Simulation summary

spinel zinc aluminum selenide / r2SCAN shifted to the HSE06 gap / α at 589 nm (direct transitions only): 0.00 per μm / η_max of an ideal 0.5 μm thick solar cell (direct transitions only): 9.7 %
Ce₃Pt₃In₂Sn (space group Amm2) / DFT (r2SCAN) / g(EF): 1.26 per eV per atom
Sc3RhGa5 (space group Amm2) / DFT (r2SCAN) / stiffness matrix element C44: 64.0 GPa / stiffness matrix element C55: 66.3 GPa / stiffness matrix element C66: 58.5 GPa
ScCuZn3 (space group P21/m) / DFT (r2SCAN) / bare intraband plasma frequency ħω_p: 4.49 eV / smallest principal value of unscreened ħω_p: 4.17 eV / first (lowest) plasmon energy: 12.62 eV / quasi-static Q_LSPR (−ε1/ε2) at 633 nm: 0.34 / αs (opaque sample): 35 % / visible light transmittance of a 10 nm film: 24 %
Cu3Zn4Ga (space group Pmma) / DFT (r2SCAN) / average Bader volume of Cu: 12.9 Å^3 / average Bader volume of Zn: 12.7 Å^3 / average Bader volume of Ga: 14.5 Å^3
OsSe2Br12 (space group C2/m), 189Os Mössbauer spectrum / r2SCAN+rVV10 / isomer shift δ at the Os site referred to the iridium-189 source: 0.93 mm/s
CuAu₇Al₂ (space group I4/mmm) / DFT (r2SCAN) / spectral reflectance R(λ) at 450 nm: 63 % / spectral reflectance R(λ) at 550 nm: 78 % / spectral reflectance R(λ) at 633 nm: 85 % / spectral reflectance R(λ) at 650 nm: 87 %
LiNbSeS (space group P3̄m1) / r2SCAN + SOC / VB spin splitting: 0.00 meV / valence-band linear Rashba/Dresselhaus spin-splitting coefficient: 0.00 eV Å / spin splitting of the conduction band: 0.00 meV / spin-splitting parameter α of the conduction band: 0.00 eV Å
dicesium plutonium hexachloride (Cs₂PuCl₆) (space group Fm3̄m) / r2SCAN+rVV10 / calculated direct band gap: 0.87 eV / calculated band gap in the presence of spin-orbit coupling: 1.08 eV
PaON (space group Pnma) / r2SCAN shifted to the HSE06 gap / long-wavelength limit of the optical refractive index n∞: 2.68 / high-frequency dielectric constant: 7.18 / index of refraction at 589 nm: 2.83 / birefringence in the long-wavelength limit: 0.042 / birefringence at 589 nm: 0.051 / Vd: 14
K₃Ag₃Bi₂ (space group R3̄m) / r2SCAN+rVV10 shifted to the HSE06 gap / calculated absorption threshold measured from the band-gap energy: 0.03 eV / E_onset (direct absorption, α = 10/μm): 2.01 eV / α at 589 nm (direct transitions only): 18 per μm / η_max of an ideal 0.5 μm thick solar cell (direct transitions only): 31.0 %
Zr₃O (space group P6₃22) / DFT (r2SCAN) / bulk modulus: 141 GPa
KBe₂AsH₂ (space group Cmcm) / DFT (r2SCAN) / electron density-of-states effective mass: 0.77 m0 / conduction-band effective DOS at room temperature: 1.7e+19 per cm³ / energy difference between the first and second conduction bands: 0.59 eV / mh*: 0.94 m0 / valence-band density-of-states effective mass: 1.1 m0 / NV (300 K): 2.8e+19 per cm³
Ra₂CaRuO₆ (space group Fm3̄m) / DFT (r2SCAN) / absolute value of the nuclear quadrupole coupling constant of oxygen: 2.58 MHz / frequency of the uppermost O NQR line: 0.741 MHz
YNiZn (space group Pmma) / DFT (r2SCAN) / spectral reflectance R(λ) at 450 nm: 55 % / spectral reflectance R(λ) at 550 nm: 56 % / spectral reflectance R(λ) at 633 nm: 59 % / spectral reflectance R(λ) at 650 nm: 60 %
NdMgNi₄H₇ (space group F4̄3m) / DFT (r2SCAN) / ⟨q_Bader⟩(Nd): 1.68 e / ⟨q_Bader⟩(Mg): 1.68 e / ⟨q_Bader⟩(Ni): 0.06 e / ⟨q_Bader⟩(H): -0.52 e
bismuth diselenide (BiSe₂) (space group P1) / r2SCAN+rVV10 / number of electrons in occupied 6s states per Bi atom: 1.9 / occupied Bi 6s band center relative to the valence band maximum: -10.47 eV / number of electrons in occupied 6p states per Bi atom: 2.3 / number of electrons in occupied 4p states per Se atom: 4.4 / occupied Se 4p band center relative to the valence band maximum: -2.41 eV
Ti3N2 (space group P-3m1) / DFT (r2SCAN) / worst-axis resistivity scaling figure of merit ρ0 × λ: 12.4 ×10⁻¹⁶ Ω m² / spin polarisation of the current: 6 %
LiAcO2 (space group Cmcm) / DFT (r2SCAN) / calculated bandgap: 3.21 eV
ZrTaC2 (space group P4/mmm) / DFT (r2SCAN) / N_4d(EF) of Zr in states/(eV·Zr atom): 0.29 / N_5d(EF) of Ta in states/(eV·Ta atom): 0.43 / N_2p(EF) of C in states/(eV·C atom): 0.16
C₄H₁₈Cl₆Hg₃N₂O₂S₂ (space group P1̄) / r2SCAN+rVV10 / shear modulus: 9.6 GPa / modulus of elasticity in tension: 25.5 GPa / Poisson's ratio: 0.33 / mass density: 3.63 g/cm3 / inverse volume compressibility: 23.7 GPa / AU: 1.2
Ti₅NbC₆ (space group C2/m) / DFT (r2SCAN) / ⟨q_Bader⟩(Ti): 1.79 e / ⟨q_Bader⟩(Nb): 1.93 e / ⟨q_Bader⟩(C): -1.81 e
CsYP₄O₁₂ (space group P2₁/c) / DFT (r2SCAN) / shear modulus: 39.8 GPa / modulus of elasticity in tension: 98.9 GPa / Poisson's ratio: 0.24 / mass density: 3.65 g/cm3 / inverse volume compressibility: 61.8 GPa / AU: 0.53
NbAgIn₂ (space group P4/mmm) / DFT (r2SCAN) / spectral reflectance R(λ) at 450 nm: 46 % / spectral reflectance R(λ) at 550 nm: 46 % / spectral reflectance R(λ) at 633 nm: 45 % / spectral reflectance R(λ) at 650 nm: 45 %
CaLa2ZrAs4 (space group P2/m) / r2SCAN+rVV10 / stiffness matrix element C11: 140 GPa / stiffness matrix element C12: 39.5 GPa / stiffness matrix element C13: 53.5 GPa / stiffness matrix element C22: 133 GPa / stiffness matrix element C23: 52.6 GPa / stiffness matrix element C33: 122 GPa
Fr2P2S6 (space group Immm) / r2SCAN+rVV10 / c-axis electron effective mass: 0.93 m0 / electron m* (∥ a): 1.5 m0 / electron effective mass along b: 5.4 m0
Sr₃Ca₇ (space group C2/m) / DFT (r2SCAN) / ⟨q_Bader⟩(Sr): 0.84 e / ⟨q_Bader⟩(Ca): -0.36 e
Na₃LiTe₂ (space group P4̄m2) / r2SCAN+rVV10 / mean atomic volume: 29.6 Å³/atom
Sr₃Ag₂Si₄ (space group C2/m) / DFT (r2SCAN) / ⟨q_Bader⟩(Sr): 1.40 e / ⟨q_Bader⟩(Ag): -0.74 e / ⟨q_Bader⟩(Si): -0.68 e
SnNbS₂ (space group P6₃/mmc) / DFT (r2SCAN) / width of the photon-energy range with hyperbolic dispersion: 0.66 eV / mean imaginary dielectric constant ε₂ due to interband transitions at wavelengths of 800 to 2500 nm: 10
Rb₂Te₃ (space group Immm) / r2SCAN+rVV10 / energy separation between the two highest valence bands: 0.21 eV
hexagonal gallium sesquisulfide / DFT (r2SCAN) / me* in the ab plane: 0.36 m0 / c-axis electron effective mass: 0.23 m0